When the (100) facet of barium squarate (I4/mcm) is calculated with r²SCAN, the valence band maximum below the vacuum level is 5.33 eV.

When the (100) facet of MgHgSn2P4 (I-4) is calculated with r²SCAN+rVV10, the valence band maximum below the vacuum level is 5.30 eV.

We ran r²SCAN on the (001) facet of β-distrontium silicate (P2_1/c) and found that its valence band maximum below the vacuum level is 4.46 eV.

We ran r²SCAN+rVV10 on the (0001) facet of lead(II) zirconate (R-3) and found that its valence band maximum below the vacuum level is 4.90 eV.

When the (0001) facet of palladium(II) metaarsenate (P-31m) is calculated with r²SCAN, the valence band maximum below the vacuum level is 5.94 eV.

When the (0001) facet of Ac2CI2 (R-3m) is calculated with r²SCAN+rVV10, the valence band maximum below the vacuum level is 5.20 eV.

We ran r²SCAN+D4 on the (001) facet of HoSeBr (Pmmn) (remark: 4f levels left out) and found that its valence band maximum below the vacuum level is 6.67 eV.

When the (112) facet of CdZnS2 (P-4m2) is calculated with r²SCAN, the valence band maximum below the vacuum level is 6.26 eV.

When the (001) facet of Sr2TcO4 (I4/mmm) is calculated with r²SCAN, the valence band maximum below the vacuum level is 2.60 eV.

When the (001) facet of Mg2BN2Cl (C2/c) is calculated with r²SCAN, the valence band maximum below the vacuum level is 6.04 eV.

We ran r²SCAN on the (100) facet of monoclinic lanthanum orthotantalate and found that its valence band maximum below the vacuum level is 6.26 eV.

We ran r²SCAN on the (211) surface of NaTiO(BO3) (Pnma) and found that its valence band maximum below the vacuum level is 5.85 eV.

We ran r²SCAN on the (101) facet of LiBa4CuO4(CO3)2 (I-42m) and found that its valence band maximum below the vacuum level is 3.93 eV.

We ran r²SCAN+rVV10 on the (30-2) surface of Li2B2Se5 (C2/c) and found that its valence band maximum below the vacuum level is 5.53 eV.

We ran r²SCAN+rVV10 on the (110) facet of RbAlTe2 (I4/mcm) and found that its valence band maximum below the vacuum level is 3.23 eV.

When the (010) facet of hübnerite (manganese tungsten oxide) is calculated with r²SCAN+U+rVV10, the valence band maximum below the vacuum level is 5.98 eV.

When the (100) facet of Tl2PbZrS4 (C2/c) is calculated with r²SCAN, the valence band maximum below the vacuum level is 4.47 eV.

We ran r²SCAN+U on the (001) surface of Sr2BiV3O11 (P-1) and found that its valence band maximum below the vacuum level is 6.35 eV.

We ran r²SCAN on the (10-1) facet of CuHg12Cd11O24 (C2/m) and found that its valence band maximum below the vacuum level is 5.78 eV.

We ran r²SCAN+rVV10 on the (001) facet of BaSbBr (P2_1/m) and found that its valence band maximum below the vacuum level is 3.65 eV.

When the (010) surface of GdNbO4 (C2/c) is calculated with r²SCAN+rVV10, the valence band maximum below the vacuum level is 7.65 eV.

We ran r²SCAN on the (0001) surface of Sn2O3 (R-3) and found that its valence band maximum below the vacuum level is 5.68 eV.

When the (11-20) facet of BaNb4O11 (P6_322) is calculated with r²SCAN, the valence band maximum below the vacuum level is 6.65 eV.

When the (0001) facet of RbNiAsO4 (R-3) is calculated with r²SCAN+U, the valence band maximum below the vacuum level is 4.31 eV.